Formula; System; Method; Remark; Result
Ge(100) (2×1) surface with two H per dimer, one on each dimer atom; reaction Ge-H* + AlCl3 → Ge-AlCl2* + HCl (ligand exchange on a hydrogen-ended surface), in-plane supercell area 1.28 nm²; HSE06-D3(BJ)//r2SCAN+rVV10; "not checked against measurements; a higher saddle may lie on the way; other bonds change too"; "activation barrier (from the adsorbed state) 1.38 eV; transition-state energy (relative to the separated reactants) 0.33 eV; reverse barrier (from the adsorbed products) 0.41 eV; overall barrier (largest rise from any state to a later one, desorption included) 1.57 eV"
SiO2(101) (α-cristobalite, 4.9 single silanols/nm²); "reaction O-SiMeCl2* + NH3 → O-SiMeCl(NH2)* + HCl (co-reactant's ligand exchange; following O-H* + SiMeCl3 → O-SiMeCl2* + HCl; the grafted Si is bonded to one O of the surface), A_cell = 1.63 nm²"; HSE06-D3(BJ)//r2SCAN+rVV10 with a ωB97M-V cluster correction; r2SCAN+rVV10 missed its lab check on barriers; "activation barrier (largest rise from a minimum to a saddle) 0.77 eV; transition-state energy (relative to the separated reactants) 0.12 eV; reverse barrier (from an intermediate) 0.44 eV; overall barrier (largest rise from any state to a later one, desorption included) 0.84 eV"